Simulation summary

NbSi5C6 (P-4m2) / GFN1-xTB (tight binding) / K_0: 180 GPa